| compound | case | method | remark | quadrupole coupling C_Q of ¹⁷O [MHz] |
|---|---|---|---|---|
| amorphous InGaZnO₄ (a-InGaZnO₄) | O atom (bonded to 3 In and 1 Zn; 2.93 Å from the defect) at interstitial H (charge -1; as a hydroxyl; nearest metals Zn at 2.6 Å, Ga at 2.7 Å, In at 2.7 Å, Zn at 2.8 Å and Ga at 2.8 Å) | HSE06 on r2SCAN geometries | such values missed their lab check; a learned potential made the glass; metals trap two of the electrons, and in HSE06 such forms are almost never as stable as charge +1 | 1.67 |